{"formula": "bare TiN(100)", "case": "reaction RuCpEt(CO)2 → Ru(C5H5)(CO)2* + Et* (RuCpEt(CO)2 = dicarbonyl(cyclopentadienyl)(ethyl)ruthenium) at a full inhibitor layer of bis(dimethylamino)dimethylsilane (bound by SiMe2(NMe2)2 → SiC4H12N* + C2H6N*; 1.1 per nm²), 1.78 nm² cell", "xc": "rev-vdW-DF2//r2SCAN+rVV10", "remark": "not checked against measurements; its electronic state is in doubt; other bonds change too; the inhibitors move aside, over an unknown barrier", "apparent activation energy relative to the separated reactants [eV]": 0.91, "surface reaction barrier starting from the adsorbed state [eV]": 1.57, "change in transition-state energy due to the inhibitor (inhibited − uninhibited, most favorable site on each) [eV]": 0.96, "reaction energy from the separated reactants to the adsorbed products [eV]": -0.12}